Q: What does HSE06 ΔSCF on r2SCAN+rVV10 geometries give for a surface Ti atom (bonded to 5 O, and to O of the adsorbate; 1.3 Å below the adsorbate-free surface's top heavy atom) beside the adsorbed product of the step O-TiI3* + H2O → O-TiI2(OH)* + HI (earlier: TiI4 binds at O-H and loses I as HI) on hydroxylated (001) surface of anatase TiO₂ with 4.7 terminal OH groups per nm² (adsorption density 0.78 nm⁻²) (remark: its lab check passed, but had no case like this; the real surface's full reconstruction is left out; its calibration, in a metal, may not carry over; the product may have lower forms; less sure, as electrons probably drifted into a level that the hole pulls down; less sure for a transition metal in a compound)?
A: The BE(Ti 2p3/2) relative to E_vac of the surface prior to adsorption (single-line experimental calibration) is 463.59 eV.

Task: estimate the RPBE ΔSCF on r2SCAN+rVV10 geometries result for a surface Ti atom (bonded to 8 Si, and to F of the adsorbate; level with the adsorbate-free surface's top heavy atom) beside intact adsorbed SiF2 on bare C54-TiSi2(001) (coverage 0.64 per nm²) (remark: its lab check passed, but had no case like this; the thin slab distorts; the surface is metastable, as it has a lower form; its calibration, in a metal, may not carry over; a bond of the surface opens).
Answer: BE(Ti 2p3/2) relative to the Fermi edge with single-line experimental calibration 454.02 eV